According to r2SCAN+U, Ag3CrF7 (Cm) has an rms atomic displacement of silver per Cartesian direction at 298 K of 0.145 Å, an rms atomic displacement of chromium per Cartesian direction at 298 K of 0.107 Å and an rms atomic displacement of fluorine per Cartesian direction at 298 K of 0.152 Å. At the r2SCAN level, 2H-AlAuO2 shows an rms atomic displacement of gold per Cartesian direction at 298 K of 0.066 Å, an rms atomic displacement of aluminum per Cartesian direction at 298 K of 0.060 Å and an rms atomic displacement of oxygen per Cartesian direction at 298 K of 0.065 Å. According to r2SCAN, SnAuMn (F-43m) has an rms atomic displacement of manganese per Cartesian direction at 298 K of 0.102 Å, an rms atomic displacement of gold per Cartesian direction at 298 K of 0.096 Å and an rms atomic displacement of tin per Cartesian direction at 298 K of 0.093 Å. According to r2SCAN, Bi2CuZr6 (P-62m) has an rms atomic displacement of zirconium per Cartesian direction at 298 K of 0.075 Å, an rms atomic displacement of copper per Cartesian direction at 298 K of 0.084 Å and an rms atomic displacement of bismuth per Cartesian direction at 298 K of 0.071 Å. At the r2SCAN level, Nd(ClO4)3 (P63/m) shows an rms atomic displacement of neodymium per Cartesian direction at 298 K of 0.101 Å, an rms atomic displacement of chlorine per Cartesian direction at 298 K of 0.105 Å and an rms atomic displacement of oxygen per Cartesian direction at 298 K of 0.157 Å. At the r2SCAN level, chalcopyrite ZnSiP2 shows an rms atomic displacement of zinc per Cartesian direction at 298 K of 0.091 Å, an rms atomic displacement of silicon per Cartesian direction at 298 K of 0.075 Å and an rms atomic displacement of phosphorus per Cartesian direction at 298 K of 0.077 Å. According to r2SCAN, CuSr2TeO6 (I4/m) has an rms atomic displacement of strontium per Cartesian direction at 298 K of 0.087 Å, an rms atomic displacement of copper per Cartesian direction at 298 K of 0.074 Å, an rms atomic displacement of tellurium per Cartesian direction at 298 K of 0.059 Å and an rms atomic displacement of oxygen per Cartesian direction at 298 K of 0.097 Å. At the r2SCAN level, MgVO(AsO4) (P212121) shows an rms atomic displacement of magnesium per Cartesian direction at 298 K of 0.119 Å, an rms atomic displacement of vanadium per Cartesian direction at 298 K of 0.075 Å, an rms atomic displacement of arsenic per Cartesian direction at 298 K of 0.082 Å and an rms atomic displacement of oxygen per Cartesian direction at 298 K of 0.106 Å. At the r2SCAN level, CuAgGeSe3 (Cc) shows an rms atomic displacement of silver per Cartesian direction at 298 K of 0.181 Å, an rms atomic displacement of copper per Cartesian direction at 298 K of 0.147 Å, an rms atomic displacement of germanium per Cartesian direction at 298 K of 0.108 Å and an rms atomic displacement of selenium per Cartesian direction at 298 K of 0.122 Å. At the r2SCAN level, Lu (P63/mmc) shows an rms atomic displacement of lutetium per Cartesian direction at 298 K of 0.089 Å. According to r2SCAN, Na2Al2Si3O10·2H2O (Fdd2) has an rms atomic displacement of sodium per Cartesian direction at 298 K of 0.124 Å, an rms atomic displacement of aluminum per Cartesian direction at 298 K of 0.077 Å, an rms atomic displacement of hydrogen per Cartesian direction at 298 K of 0.201 Å, an rms atomic displacement of silicon per Cartesian direction at 298 K of 0.077 Å and an rms atomic displacement of oxygen per Cartesian direction at 298 K of 0.117 Å. At the r2SCAN level, CdBaAsF (P4/nmm) shows an rms atomic displacement of barium per Cartesian direction at 298 K of 0.102 Å, an rms atomic displacement of cadmium per Cartesian direction at 298 K of 0.111 Å, an rms atomic displacement of arsenic per Cartesian direction at 298 K of 0.100 Å and an rms atomic displacement of fluorine per Cartesian direction at 298 K of 0.115 Å.